dried amorphous SiO2, with strained, exposed Si and 1.4 free OH per nm², reaction [C6H5N]H* + MoO2Cl2 → [C6H5N]MoO2Cl* + HCl at a full inhibitor layer of aniline (bound by aniline → C6H6N* + H*; 1.4 per nm²), less one molecule per cell,, 1.45 nm² cell; r²SCAN+rVV10 (remark: not checked against measurements; one patch of a glass that a learned potential made; the slab has a lower form); transition-state energy (relative to the separated reactants): 0.51 eV; activation barrier (from the adsorbed state): 1.37 eV; reaction energy (from the separated reactants to the adsorbed products): -0.07 eV; reaction energy (from the separated reactants to the separated products): 0.39 eV
a-Si$_{3}$N$_{4}$ surface bearing 4.3 NH$_{2}$ groups and 4.3 NH groups per nm², reaction N-H* + HfCl4 → N-HfCl3* + HCl at a full inhibitor layer of 2,2,6,6-tetramethyl-3,5-heptanedione (enol) (bound by Hthd + NH2* → C11H19O2* + NH3; 1.7 per nm²), less one molecule per cell,, slab cell with a surface area of 1.16 nm²; rev-vdW-DF2//r²SCAN+rVV10 (remark: not checked against measurements; its edge-sharing tetrahedra may be unusually reactive; one patch of a glass that a learned potential made; the reference layer relaxed to a lower form; the slab has a lower form); transition-state energy (relative to the separated reactants): -0.51 eV; activation barrier (from the adsorbed state): 1.17 eV; shift of the transition-state energy by the inhibitor (inhibited less uninhibited surface, each at its best site): 0.56 eV; reaction energy (from the separated reactants to the adsorbed products): -0.83 eV; reaction energy (from the separated reactants to the separated products): -0.43 eV
amorphous Al$_{2}$O$_{3}$ with 7.2 OH/nm², reaction MoCl5 → MoCl4* + Cl* at a full inhibitor layer of methanesulfonic acid (bound by MeSO3H + OH* → CH3SO3* + H2O; 3.6 per nm²), less one molecule per cell,, slab cell with a surface area of 1.11 nm²; r²SCAN+rVV10 (remark: not checked against measurements; an unconfirmed saddle; one patch of a glass that a learned potential made; the slab has a lower form); transition-state energy (relative to the separated reactants): -0.57 eV; activation barrier (from the adsorbed state): 0.56 eV; shift of the transition-state energy by the inhibitor (inhibited less uninhibited surface, each at its best site): 1.19 eV
bare Mo(110), reaction Mo(CO)6 → Mo(CO)5* + CO* at a full inhibitor layer of butanethiol (bound by BuSH → C4H9S* + ½ H2; 5.9 per nm²), 1.54 nm² cell; rev-vdW-DF2//r²SCAN+rVV10 (remark: not checked against measurements; a higher saddle may lie on the way; the inhibitors move aside, over an unknown barrier; the top may be a constrained point on the way into the layer); transition-state energy (relative to the separated reactants): 1.73 eV; shift of the transition-state energy by the inhibitor (inhibited less uninhibited surface, each at its best site): 6.36 eV